DFT results

Ga2Pt7Sn [I4/mmm]
functional: DFT-r2SCAN
average Bader volume of Pt: 18.7 Å³
average Bader volume of Ga: 9.7 Å³
average Bader volume of Sn: 13.5 Å³

Mo2TiV2 [Cmcm]
functional: DFT-r2SCAN
average Bader volume of Ti: 10.3 Å³
average Bader volume of V: 12.3 Å³
average Bader volume of Mo: 19.4 Å³

B6Ca3Ir8 [Fmmm]
functional: DFT-r2SCAN
average Bader volume of Ca: 12.3 Å³
average Bader volume of Ir: 18.6 Å³
average Bader volume of B: 7.5 Å³

Au2Se [Pn-3m]
functional: r2SCAN+rVV10
average Bader volume of Au: 30.6 Å³
average Bader volume of Se: 22.1 Å³

AlMnSe5Sr2 [Cmc2_1]
functional: r2SCAN+rVV10
average Bader volume of Sr: 18.9 Å³
average Bader volume of Mn: 12.0 Å³
average Bader volume of Al: 6.1 Å³
average Bader volume of Se: 33.7 Å³

O3SrZr [R-3c]
functional: DFT-r2SCAN
average Bader volume of Sr: 16.7 Å³
average Bader volume of Zr: 9.8 Å³
average Bader volume of O: 14.4 Å³

Ca2Ir2Si2C [C2/m]
functional: DFT-r2SCAN
average Bader volume of Ca: 13.0 Å³
average Bader volume of Ir: 23.8 Å³
average Bader volume of Si: 17.2 Å³
average Bader volume of C: 12.6 Å³

AuGeY2 [P2_1/m]
functional: DFT-r2SCAN
average Bader volume of Y: 16.4 Å³
average Bader volume of Au: 31.9 Å³
average Bader volume of Ge: 30.3 Å³

Ca3Pd2Sb4 [C2/m]
functional: r2SCAN+rVV10
average Bader volume of Ca: 14.7 Å³
average Bader volume of Pd: 21.4 Å³
average Bader volume of Sb: 34.2 Å³

La2AlGe6 [C2/m]
functional: DFT-r2SCAN
average Bader volume of La: 22.6 Å³
average Bader volume of Al: 9.5 Å³
average Bader volume of Ge: 23.9 Å³

Cu2LaNi [Cmcm]
functional: DFT-r2SCAN
average Bader volume of La: 21.8 Å³
average Bader volume of Ni: 14.4 Å³
average Bader volume of Cu: 16.4 Å³

Ba2O6TaZn [Fm-3m]
functional: DFT-r2SCAN
average Bader volume of Ba: 21.3 Å³
average Bader volume of Zn: 8.4 Å³
average Bader volume of Ta: 8.8 Å³
average Bader volume of O: 12.7 Å³

ordered K1.5Na0.5AgH3 [P-3m1]
functional: DFT-r2SCAN
average Bader volume of K: 23.5 Å³
average Bader volume of Na: 10.4 Å³
average Bader volume of Ag: 33.5 Å³
average Bader volume of H: 13.7 Å³

Mn5VO8 [C2/m]
functional: r2SCAN+U
average Bader volume of Mn: 9.3 Å³
average Bader volume of V: 7.6 Å³
average Bader volume of O: 13.5 Å³

C32H32N2O3 [C2]
functional: r2SCAN+rVV10
average Bader volume of C: 10.3 Å³
average Bader volume of H: 5.9 Å³
average Bader volume of O: 16.8 Å³
average Bader volume of N: 13.2 Å³

CIn2NY4 [P-3m1]
functional: DFT-r2SCAN
average Bader volume of Y: 16.1 Å³
average Bader volume of In: 37.6 Å³
average Bader volume of C: 19.8 Å³
average Bader volume of N: 17.2 Å³

K3Sn(CO3)(PO4) [P21/m]
functional: DFT-r2SCAN
average Bader volume of K: 20.6 Å³
average Bader volume of Sn: 25.1 Å³
average Bader volume of C: 3.6 Å³
average Bader volume of P: 2.8 Å³
average Bader volume of O: 17.2 Å³

Ag5AlGa [Cmcm]
functional: DFT-r2SCAN
average Bader volume of Ag: 18.9 Å³
average Bader volume of Ga: 15.9 Å³
average Bader volume of Al: 10.7 Å³

B17H17S2 [P-1]
functional: r2SCAN+rVV10
average Bader volume of B: 6.2 Å³
average Bader volume of H: 10.5 Å³
average Bader volume of S: 25.3 Å³

B2F8Mn [C2/m]
functional: r2SCAN+U+rVV10
average Bader volume of Mn: 10.8 Å³
average Bader volume of B: 1.0 Å³
average Bader volume of F: 13.5 Å³

AsSe4Sn2 [Cc]
functional: r2SCAN+rVV10
average Bader volume of Sn: 22.1 Å³
average Bader volume of As: 19.3 Å³
average Bader volume of Se: 31.7 Å³

Mo3Ni [Cmmm]
functional: DFT-r2SCAN
average Bader volume of Mo: 15.0 Å³
average Bader volume of Ni: 12.5 Å³

C3OSc8 [R-3m]
functional: DFT-r2SCAN
average Bader volume of Sc: 13.7 Å³
average Bader volume of C: 18.5 Å³
average Bader volume of O: 13.5 Å³

Li4O6PdSn [C2]
functional: DFT-r2SCAN
average Bader volume of Li: 3.0 Å³
average Bader volume of Pd: 10.7 Å³
average Bader volume of Sn: 9.7 Å³
average Bader volume of O: 13.6 Å³